| compound | space group | system | functional | defect formation energy of the +1 charge state for E_F at the valence band edge [eV] | defect formation energy of the -1 charge state for E_F at the valence band edge [eV] |
|---|---|---|---|---|---|
| BiSe2 | C2/m | H at an interstitial site, in the growth regime where the defect forms most readily | r²SCAN+rVV10 with HSE06 band edges | 0.54 | 1.78 |